First-principles data

At the r2SCAN meta-GGA level, Ti on Si's site at the C core of the basal 90° Shockley partial in SiC in P63mc (4H polytype, Burgers vector 1/3⟨1-100⟩, line along ⟨11-20⟩, glide plane (0001), core structure: glide set, with the double-period reconstruction, one defect per 12.3 Å of line) shows a nearest-neighbour distance of Ti in the bulk, charge state 0 of 2 Å, a Lowdin charge of Ti, bulk defect in charge state 0 of 1.18 e and a V_rel in bulk (charge state 0) of 5.3 Å3.

At the HSE06-D3(BJ)//r2SCAN+rVV10 with a CCSD(T) cluster correction level, the etch step (*Ge)GeCl3 + Cl(g) → *Ge• + GeCl4(g) (Cl• breaking the last Ge-Ge back bond; once the site has reacted with 2 Cl2) on 2×1-reconstructed Si0.5Ge0.5(100) surface, one Cl per dimer atom (at a site where one Ge atom starts bonded to Cl at 2.17, Cl at 2.17, Cl at 2.18, Ge at 2.57 Å, 1.22 nm² cell) (remark: this method missed its lab check on barriers; a lower path may exist; includes the strain of a crowded layer; one random arrangement of the alloy; semilocal DFT tends to lower or remove radicals' barriers; without the halogen atom's spin-orbit coupling) shows an energy of the TS referenced to the separated reactants of 0.50 eV.